Calculated properties

an O vacancy near the interface of orthorhombic Hf0.5Zr0.5O2(100) on amorphous SiO2 (4.6 Å into the amorphous SiO2 from interface 2, at a site bonded to 2 Si) was studied in r²SCAN (remark: one site in one model; a metastable level in HSE06; not converged with the cell's size; the same calculation in HSE06 missed its lab check), where its defect charge transition energy (+2/+1) above the valence band edge of orthorhombic Hf₀.₅Zr₀.₅O₂ equals 2.67 eV.